{"compound": "HfInBiSe", "space_group": "P-3m1", "method": "r²SCAN+rVV10", "formation energy from the elements [eV/atom]": -0.41}
{"compound": "NaFeGa4O8", "space_group": "Pm", "method": "r²SCAN+U", "V/N [Å³/atom]": 10.7}
{"compound": "BePtSe3", "space_group": "P3m1", "method": "r²SCAN+rVV10", "largest atomic magnetic moment [μ_B]": 0.16, "saturation magnetisation μ_0M_s [T]": 0.00, "spin polarization ratio at the Fermi energy (absolute value) [%]": 29, "energy gain of the FM state over the most stable alternative spin configuration [meV per magnetic atom]": 6}
{"compound": "BaRuI6", "space_group": "P-1", "method": "r²SCAN", "formation energy from the elements [eV/atom]": -0.82}
{"compound": "Ta6GeBi", "space_group": "P4/nmm", "method": "r²SCAN", "formation energy from the elements [eV/atom]": -0.10}
{"compound": "FeCrMoO6", "space_group": "P21/c", "method": "r²SCAN+U", "formation energy from the elements [eV/atom]": -1.95}
{"compound": "Fe5O8", "space_group": "Pmna", "method": "r²SCAN+U", "theoretical density [g/cm³]": 4.70, "decomposition energy (negative if stable) [meV per atom]": 80}
{"compound": "Cr2SiOSe4", "space_group": "R3m", "method": "r²SCAN+rVV10", "remark": "the magnetic order is undecided", "largest atomic magnetic moment [μ_B]": 2.98, "saturation magnetisation μ_0M_s [T]": 0.41, "spin polarization ratio at the Fermi energy (absolute value) [%]": 62, "energy gain of the FM state over the most stable alternative spin configuration [meV per magnetic atom]": 0.0}
{"compound": "CrTh2N4", "space_group": "I4/mmm", "method": "PBEsol+DMFT at 600 K, paramagnetic", "DFT+DMFT mass enhancement factor": 2.01, "electronic specific heat coefficient γ per formula unit from dynamical mean-field theory [mJ/(mol K²)]": 12.1, "instantaneous local moment (DFT+DMFT) [μ_B]": 2.08, "long-time local moment from DMFT [μ_B]": 0.96, "PM-state E_gap (DMFT) [eV]": 0.0}
{"compound": "TiSO4", "space_group": "P1", "method": "r²SCAN+U+rVV10", "magnetization M [μB/atom]": 0.00}
{"compound": "Fe5Si3", "space_group": "I4/mcm", "system": "nonmagnetic calculation", "method": "r²SCAN", "theoretical density [g/cm³]": 7.16, "cohesive energy per atom [eV/atom]": 4.62, "total DOS at the Fermi energy [per eV per atom]": 1.043, "measured": "Fe5Si3 (Mn5Si3 type, P63/mcm): density 6.46 g/cm³"}
{"compound": "GaSi", "space_group": "P-3m1", "method": "r²SCAN", "theoretical density [g/cm³]": 3.72, "decomposition energy (negative if stable) [meV per atom]": 285, "cohesive energy per atom [eV/atom]": 3.47, "total DOS at the Fermi energy [per eV per atom]": 0.27}